Calculated properties

| Crystal | Functional | Initial-state Si-S bond length for the ligand that is lost [angstrom] | Wiberg-Mayer bond order to the leaving group (total) | Relaxed force constant of the cleaved bond, before cleavage [N/m] | q_Bader(LG), reactant (LG = leaving group) [e] | ΔE_elec for dissociation into unrelaxed fragments [kJ mol⁻¹] |
|---|---|---|---|---|---|---|
| gas-phase reaction Si(SH)4 → Si(SH)3 + SH | PBE0-D3(BJ) | 2.127 | 0.94 | 242 | -0.67 | 368 |